Simulation summary

With DFT (LDA), we obtain for a (001)-oriented surface of ZrTaSi (space group I4/mmm, no. 139) (21.9 Å thick layer) a D(E) averaged from about 0.2 eV below to about 0.2 eV above E_F of 0.652 states/eV per atom. Calculations on N substituting for C in Y6In2C (space group Fm-3m) (1 in 4) with DFT-PBEsol yield an energy of substitution of -2.26 eV. With DFT-r2SCAN, we obtain for ScIn2GaO6 (space group Cm, no. 8) a cell length a of 11.57 Å, a lattice parameter b of 3.196 Å and a lattice constant c of 6.875 Å. Calculations on a neutral palladium antisite on the nickel site (site 2 of 7) in CoPdNi10 (space group Imm2, no. 44) (pure-element reservoirs, 36-atom supercell) with DFT-PBEsol yield an E_f of 0.19 eV. Calculations on a sheet of orthorhombic PdS2 (space group Pbca) (1 layer) with r²SCAN+rVV10 yield an average nearest-neighbor distance ⟨d_NN⟩ of 2.165 Å, a geometric thickness (center to center of the outermost atoms) of 1.295 Å, a cell length a of 5.404 Å and a lattice parameter b of 5.522 Å. With DFT-r2SCAN, we obtain for a manganese dopant on a titanium site (site 1 of 2) in Ti2Ir2Co2GaAl (space group P-4m2, no. 115) (1 of 8 replaced) a cell length a of 4.235 Å, a lattice constant c of 5.977 Å, an avg. dopant–NN distance (8 neighbors) of 2.592 Å and a relative change in volume per atom of -0.527 %. With HSE12s, we obtain for a neutral F interstitial in In2Ga2N3As (space group Cm) (32-atom cell) a D(E) averaged from about 0.4 eV below to about 0.4 eV above E_F of 0.057 states/eV per atom. With DFT-HSE06, we obtain for Cd substituting for Zn in W2Ir3Zn (space group P4/mmm) (1 in 4) an energy of substitution of 1.12 eV. With DFT-PBEsol, we obtain for a (010)-oriented surface of Ca2PtAu (space group Amm2, no. 38) (5.8 Å thick layer) a work function φ of 3.14 eV. With r²SCAN+rVV10, we obtain for the neutral oxygen vacancy (next to 1 Hf and 1 Zr) in Hf3ZrO8 (space group I-42m, no. 121) (pure-element reservoirs, 24-atom supercell) (remark: doubtful: it includes the strain energy of another functional's geometry) an E_f of 6.57 eV. Calculations on a neutral gold antisite on the silver site (site 2 of 2) in PdAu12Ag3 (space group P4/mmm, no. 123) (supercell size: 32 atoms) with AM05 yield a D(E) averaged from about 0.4 eV below to about 0.4 eV above E_F of 0.305 states/eV per atom. With DFT-HSE06, we obtain for a (110)-oriented surface of pyrite-type GeN2 (space group Pa-3, no. 205) (6.6 Å thick layer) (remark: doubtful) a work function φ of 4.97 eV.